With rev-vdW-DF2, we obtain for the reaction PhEt* + O* → cyclo[C(CHCH3)CHCHCHCHCH]* + OH* on Ru(10-11) (PhEt: ethylbenzene) (remark: not checked against measurements) an energy of reaction with all species adsorbed separately of -0.04 eV. Calculations on the reaction Si-CH3 + H2 → Si-H + CH4 of one molecule with one Si-CH3 bond in methylated silica glass (SiCOH) with three Si atoms per methyl group (simulation cell Si30C10O55H30) (minimum encountered when sampling such bonds) with PBE0-D3(BJ) on r2SCAN+rVV10 geometries (remark: the same calculation in r2SCAN+rVV10 missed its lab check on reaction energies; the glass is a bond-switching model) yield a net reaction energy (zero at infinitely separated molecule and glass, byproduct evolved as free gas, exothermic negative) of -0.17 eV. With RPBE//r2SCAN+rVV10, we obtain for the etch step (*N)3Si(NH2) + HF(g) + HF(g) → (*N)2SiF(NH2) + *NH + HF(g) (HF breaking the Si-N back bond, with a second HF as the proton's relay) on (10-10) face of beta-Si3N4 carrying 4.5 NH2 and 4.5 NH groups per square nanometer (1.32 nm² slab model) (remark: not checked against measurements) a net energy change from isolated reactants to isolated products of -0.10 eV, a ΔE_rxn (separated reactants → separated products, best site found) of -0.45 eV and a relative energy of the adsorbed product state (separated reactants = 0) of -0.68 eV. Calculations on the dissociation step *CHCCHCHCO → *CCHCHCO + *CH on the (110) facet of Mo with rev-vdW-DF2 (remark: not checked against measurements) yield an energy of reaction with all species adsorbed separately of -0.16 eV. Calculations on the reaction AsH2C(CH3)3(g) → AsHC(CH3)3* + H* (dissociative adsorption) at two neighbouring rebonded atoms at a step's foot (bare Si and bare Si) on clean Si(001)-(2×1) surface with rebonded SB step edges (lateral cell area of 4.73 nm²) with HSE06-D3(BJ)//r2SCAN+rVV10 (remark: not checked against measurements; a structure isn't fully relaxed; the steps were kept buckled, though a level form with spins is lower in some methods) yield an E(product) − E(separated reactants) of -2.92 eV. With rev-vdW-DF2, we obtain for the formation of C5H5* and SiI3* from cyclo[CH(SiI3)CHCHCHCH]* on PtSi(011) with Si termination (lattice constants b < a < c) (remark: not checked against measurements; a pose with a barely broken bond is lower) an energy of reaction with all species adsorbed separately of -0.18 eV. With rev-vdW-DF2//r2SCAN+rVV10, we obtain for the reaction C5H15N2OSi* + H* → C5H16N2OSi at a full inhibitor layer of tris(dimethylamino)(methyl)silane (bound by SiMe(NMe2)3 + H* → SiC5H15N2* + C2H7N; 1.4 per nm²) on amorphous SiO2 with 4.1 OH per nm² (1.45 nm² cell) (remark: r2SCAN+rVV10 missed its lab check on layers' densities and losses; one patch of a glass that a learned potential made; the slab has a lower form) a reaction energy to the separated products of 4.84 eV. With optB88-vdW//rev-vdW-DF2, we obtain for HCOOH* + Cl* -> HCOO* + HCl* on Rh (111) (remark: not checked against measurements) an energy of reaction with all species adsorbed separately of 0.82 eV. Calculations on the reaction [C3H6Cl2Si]H* + RuO4 → [C3H6Cl2Si]ORuO2(OH)* at a full inhibitor layer of trichloro(propyl)silane (bound by Si(nPr)Cl3 → SiC3H7Cl2* + Cl*; 2.0 per nm²) on bare Cu(111) surface (slab cell with a surface area of 1.48 nm²) with optB88-vdW//r2SCAN+rVV10 (remark: not checked against measurements) yield a final-state energy with products adsorbed, relative to reactants at infinite separation of -0.65 eV. Calculations on SiH3OC(CH3)(CHC(CH3)(O))(ads) → acac(ads) + SiH3(ads) on CoSi(100) (Co/Si-terminated) (acac: acetylacetonate) with optB88-vdW//rev-vdW-DF2 (remark: not checked against measurements; a lower, chelated state may have been missed) yield an energy of reaction with all species adsorbed separately of 0.27 eV. Calculations on the reaction O-H* + Mo(PhEt)2 → O-Mo(PhEt)(PhEt·H)* (Mo(PhEt)2 = bis(ethylbenzene)molybdenum) at a full inhibitor layer of ethanol (bound by EtOH + OH* → C2H5O* + H2O; 5.4 per nm²) on amorphous Al2O3 with 7.2×10¹⁴ OH/cm² (slab cell with a surface area of 1.11 nm²) with rev-vdW-DF2//r2SCAN+rVV10 (remark: not checked against measurements; a spectator ligand has slipped on or left its metal; one patch of a glass that a learned potential made; the slab has a lower form) yield a final-state energy with products adsorbed, relative to reactants at infinite separation of 2.77 eV. With r2SCAN+rVV10//rev-vdW-DF2, we obtain for the dissociation step *Si(CH3)3 → *Si(CH3)2 + *CH3 on the (111) facet of Ir (remark: not checked against measurements) an energy of reaction with all species adsorbed separately of -0.58 eV. With r2SCAN+rVV10//rev-vdW-DF2, we obtain for the reaction Ta(CH3)3(NH3)Cl2* → Ta(CH3)3Cl2* + NH3* on N-terminated ε-TaN(10-11) (remark: this method puts whole depositions too far uphill) an energy of reaction with all species adsorbed separately of -1.11 eV. With RPBE//rev-vdW-DF2, we obtain for CH3CHC(ad) → CH2CHC(ad) + H(ad) on β-Mo2N(001) (Mo/N-terminated) (remark: not checked against measurements; the program warned about an electronic state) an energy of reaction with all species adsorbed separately of 0.21 eV. With r2SCAN+rVV10//rev-vdW-DF2, we obtain for the reaction TiCp(NH)* + H* → Ti(NH)* + CpH* on N/Ti-terminated TiN(100) (remark: this method puts whole depositions too far uphill) an energy of reaction with all species adsorbed separately of 2.66 eV. Calculations on the reaction O-H* + SiCl4 → O-SiCl3* + HCl (first ligand exchange) on hydroxylated (-111) surface of monoclinic HfO2, bearing 2.3 terminal and 2.3 bridging OH groups per square nanometre (lateral cell area of 1.31 nm²) with RPBE//r2SCAN+rVV10 (remark: not checked against measurements) yield an E(separated products) − E(separated reactants) of 0.02 eV, an energy change from separated reactants to products still adsorbed on the surface of -0.06 eV and a desorption energy of the gaseous product of 0.07 eV. With HSE06-D3(BJ)//r2SCAN+rVV10, we obtain for the reaction Si2H5* + H* → SiH2* + SiH4(g) (elimination from an adsorbed fragment; the group's SiH3 leaves with the other site's H, and its Si atom bonds to that site) at two bonded surface atoms (Ge-Si2H5 and Ge-H) on otherwise H-terminated Si(110) (lateral cell size 1.25 nm²) (remark: not checked against measurements) a reaction energy to the separated products of 1.72 eV, a reaction energy (to the adsorbed products, before desorption) of 1.48 eV and a desorption energy of the gas-phase product of 0.24 eV. With rev-vdW-DF2//r2SCAN+rVV10, we obtain for the etch step *WF3 + *F → WF4(g) (the W is an adatom, and takes F from the terrace) on W(110) at a terrace loading of 0.9 F/nm² (A = 1.13 nm² per surface cell) (remark: not checked against measurements) a ΔEr for forming the adsorbed products, before they desorb of 0.29 eV. With rev-vdW-DF2, we obtain for the reaction SiF* + H* → HF* + Si* on Mo/Si-terminated tetragonal MoSi2(110) (remark: not checked against measurements) an energy of reaction with all species adsorbed separately of 1.06 eV. Calculations on the reaction Ta(CH3C(CH2)(CH3)N)(N(CH3)2)3* → Ta(N(CH3)2)3* + CH3C(CH2)(CH3)N* on Al-terminated Al3Ta(110) with optB88-vdW//rev-vdW-DF2 (remark: this method puts whole depositions too far uphill) yield an energy of reaction with all species adsorbed separately of 0.60 eV. With rev-vdW-DF2, we obtain for the elementary step SiCl2OCH(CH2N(CH3)2)(CH3)* → SiCl2* + dmap* over Ni-terminated δ-Ni2Si(100) in the b < a < c setting (dmap: 1-dimethylamino-2-propoxide) (remark: not checked against measurements) an energy of reaction with all species adsorbed separately of 0.40 eV. With optB88-vdW//rev-vdW-DF2, we obtain for the reaction PH* → H* + P* on Ru/Si-terminated CsCl-type RuSi(110) (remark: not checked against measurements) an energy of reaction with all species adsorbed separately of -0.16 eV. Calculations on C2H5* → C2H4* + H* on the Al-terminated Al3Ti(110) surface with RPBE//rev-vdW-DF2 (remark: not checked against measurements) yield an energy of reaction with all species adsorbed separately of 0.93 eV.